When the a-Ga0.9Hf0.1O1.55–GaN interface is calculated with r²SCAN with hybrid band edges (remark: a learned potential made the glass), the hole injection barrier is 1.16 eV.
We ran r²SCAN+rVV10 on a film of cubic Fe (100) on cubic TiC (100) and found that its interface separation energy is 3.14 J/m², its smallest cross-interface atomic separation is 2.01 angstrom and its CPD is -0.58 eV.
When a tetragonal BaTe3 (001)/cubic Cu3TaS4 (100) stack is calculated with r²SCAN+rVV10 with HSE06 band edges, the hole barrier from BaTe3 into Cu3TaS4 is -0.56 eV and the electron barrier from Cu3TaS4 into BaTe3 is -2.02 eV.
When a film of cubic YP (100) on rhombohedral MoS2 (0001) is calculated with r²SCAN+rVV10, the smallest cross-interface atomic separation is 3.39 angstrom and the interface dipole potential is -0.61 eV.
We ran r²SCAN+rVV10 on Ir (001) on an anatase-type TiO2 (101) substrate (remark: this method failed a lab check: a work of adhesion's change between two substrates) and found that its work of interfacial separation per unit area is 1.39 J/m², its min(W_sep, 2γ_metal) is 1.39 J/m² and its contact angle θ is 128 degrees.
We ran r²SCAN+rVV10 on a film of cubic K2Se (110) on tetragonal Bi2O2Se (103) and found that its interface separation energy is 0.61 J/m², its smallest cross-interface atomic separation is 2.59 angstrom and its interface dipole potential is -1.47 eV.
We ran r²SCAN+rVV10 on a film of tetragonal Ni3P (110) on hexagonal Li3P (0001) (remark: this method failed a lab check: work of separation) and found that its interface separation energy is 1.18 J/m².
We ran r²SCAN+rVV10 on a film of cubic ZrOS (110) on hexagonal WS2 (0001) and found that its interface separation energy is 0.27 J/m², its smallest cross-interface atomic separation is 3.12 angstrom and its interface dipole potential is 0.36 eV.
We ran r²SCAN+rVV10 on a film of cubic TmMg (110) on trigonal Co2AlSi2 (11-20) and found that its interface separation energy is 3.00 J/m², its smallest cross-interface atomic separation is 2.45 angstrom and its CPD is -1.22 eV.
We ran r2SCAN on interstitial F at the In0.5Al0.5P/In0.5Ga0.5P(001) interface (1.55 x 10^14 cm^-2) and found that its energy difference, bulk interstitial in In0.5Ga0.5P minus principal interface site is 0.63 eV, its energy change on moving from the main interface site to an interstitial site in the interface is 0.00 eV and its energy difference, bulk interstitial in In0.5Al0.5P minus principal interface site is 0.06 eV.
When a rhombohedral MgTiO3 (10-14)/rhombohedral NdAlO3 (11-20) stack is calculated with r²SCAN+rVV10 with HSE06 band edges (remark: 4f levels left out), the hole barrier from MgTiO3 into NdAlO3 is -0.87 eV and the electron barrier from NdAlO3 into MgTiO3 is -1.28 eV.
When a hexagonal ZnO (10-10)/orthorhombic LaBO3 (101) stack is calculated with r²SCAN+rVV10 with HSE06 band edges, the hole barrier from ZnO into LaBO3 is 0.72 eV and the electron barrier from LaBO3 into ZnO is -3.49 eV.
We ran r²SCAN+rVV10 with HSE06 band edges on cubic GaN (110) contacted by hexagonal Be (0001) (remark: this method failed a lab check: a barrier's change between two metals on one substrate) and found that its n-SBH is 0.72 eV and its p-SBH is 2.29 eV.
We ran r²SCAN+rVV10 with HSE06 band edges on a tetragonal NiF2 (110)/rhombohedral MgAl2Se4 (0001) stack and found that its hole barrier from NiF2 into MgAl2Se4 is -3.58 eV and its electron barrier from MgAl2Se4 into NiF2 is 0.45 eV.
When Ag (111) on a PbF2 (111) substrate is calculated with r²SCAN+rVV10 (remark: this method failed a lab check: a work of adhesion's change between two substrates), the work of interfacial separation per unit area is 0.56 J/m², the min(W_sep, 2γ_metal) is 0.56 J/m² and the contact angle θ is 123 degrees.
When Fm-3m ThSe(100) on Fm-3m Rh(100) is calculated with r²SCAN+rVV10, the interface separation energy is 3.65 J/m², the smallest cross-interface atomic separation is 2.51 angstrom and the CPD is -2.49 eV.
When a film of tetragonal InGaP2 (100) [zincblende (110)] on orthorhombic Al2TiO5 (010) is calculated with r²SCAN+rVV10, the interface separation energy is 0.42 J/m², the smallest cross-interface atomic separation is 1.70 angstrom and the interface dipole potential is 0.12 eV.
When a Ta3Tc/a-Al2O3 stack is calculated with r2SCAN (remark: a learned potential made the glass), the work function of the separated electrode is 4.016 eV and the work of separation with slabs frozen at the interface geometry is 3.032 J/m².
We ran r²SCAN+rVV10 on a film of cubic Pt (110) on trigonal Si3N4 (10-10) (remark: this method failed a lab check: work of separation) and found that its interface separation energy is 2.84 J/m².
We ran r2SCAN on a film of Au2Pb on GaN (0001) and found that its interfacial energy σ is 1.15 J/m².
When amorphous Ta0.8Ca0.2O1.6N0.4 on GaN is calculated with r²SCAN with hybrid band edges (remark: a learned potential made the glass; this method failed a lab check: barrier for electrons), the electron injection barrier is 0.916 eV.
When a cubic GaP (100)/tetragonal SnO (001) stack is calculated with r²SCAN+rVV10 with HSE06 band edges, the hole barrier from GaP into SnO is 0.15 eV and the electron barrier from SnO into GaP is 2.12 eV.
We ran r²SCAN+rVV10 with HSE06 band edges on a rhombohedral NaTlO2 (10-14)/cubic BP (110) stack and found that its hole barrier from NaTlO2 into BP is -1.07 eV and its electron barrier from BP into NaTlO2 is -1.19 eV.
When CoAl (110) on a ZrSi (210) substrate is calculated with r²SCAN+rVV10, the work of interfacial separation per unit area is 3.06 J/m², the min(W_sep, 2γ_metal) is 3.06 J/m², the contact angle θ is 82 degrees and the interfacial spacing d is 1.90 angstrom.